Simulation summary

Crystal	Space group	System	Theory	Result
ZrCoBi	F-43m	(110) surface, 11.0 Å film	PBE	surface energy 1.45 J/m²
ScHF2	P4/mmm, No. 123	-	LDA	computed widest gap near the Fermi level 2.650 eV; computed gap between filled and empty levels 2.650 eV
AgBi2S3Br	P2_1/m, No. 11	-	SevenNet-l3i5 (machine-learned potential)	formation energy -0.38 eV per atom
Ga2AlAs3	P3m1, No. 156	neutral Ga on the Al site, supercell of 24 atoms	PBEsol+D3(BJ)	computed widest gap near the Fermi level 0.347 eV; computed gap between filled and empty levels 0.347 eV